PET-OMAD-S (machine-learned potential) gives NbS5V (Pnma) a volume of 30.1 A^3/atom.